We ran GGA-PBEsol on CaLa2Pt2 [P4/mbm] and found that its compression modulus is 74 GPa.
When a (100)-oriented film of BaMgIn3 (film thickness ~7 Å) is calculated with LDA, the density of states within about 0.2 eV of the Fermi energy is 0.792 states/eV per atom.
When Th3Pt4 [R-3] is calculated with r²SCAN, the enthalpy of formation is -1.31 eV per atom.
We ran N12 on the (001) surface of Au3Ga2Al [Pmmn] (film 10.5 angstroms in thickness) and found that its density of states within about 0.2 eV of the Fermi energy is 0.265 states/eV per atom.